Computed values

r²SCAN predicts that Pd8Sn2Se (C2/m) has an electric field gradient V_zz at Sn of -6.15 ×10²¹ V/m², an electric field gradient asymmetry η at the tin nucleus of 0.69, an electric field gradient V_zz at Se of 4.54 ×10²¹ V/m² and an electric field gradient asymmetry η at the selenium nucleus of 0.70.